crystal & symmetry & case & theory & remark & magnesium-25 hyperfine interaction along the principal axis of weakest coupling [MHz] & ²⁵Mg principal hyperfine coupling constant of intermediate magnitude [MHz] & ²⁵Mg principal hyperfine coupling constant of largest magnitude [MHz] \\
\hline
magnesium oxide & Fm-3m, No. 225 & Re at the Mg position (ReMg), charge +2, spin 3/2, about Oh symmetry, nucleus: Mg with 6 O at 2.05 to 2.15 Å, 3.04 Å from the atom with the most spin, mean of 12 alike & HSE & the isotropic part lacks core polarization & -0.36 & -0.37 & -0.83 \\